DFT results

[r2SCAN] La2MgAg3In4 (No. 115): unscreened free-carrier plasma energy ħω_p = 4.42 eV, lowest of the three principal unscreened plasma energies = 3.69 eV, lowest plasmon energy ħω_pl = 11.08 eV, −ε′/ε″ (633 nm) = 0.32, absorptance averaged over the solar spectrum in the opaque limit = 41 %, visible transmittance T_vis at a film thickness of 10 nm = 34 %
[r2SCAN] ZrNbGe (No. 62): unscreened free-carrier plasma energy ħω_p = 3.00 eV, lowest of the three principal unscreened plasma energies = 2.50 eV, lowest plasmon energy ħω_pl = 18.54 eV, absorptance averaged over the solar spectrum in the opaque limit = 45 %, visible transmittance T_vis at a film thickness of 10 nm = 23 %, hyperbolic spectral bandwidth Δ(ħω) = 0.00 eV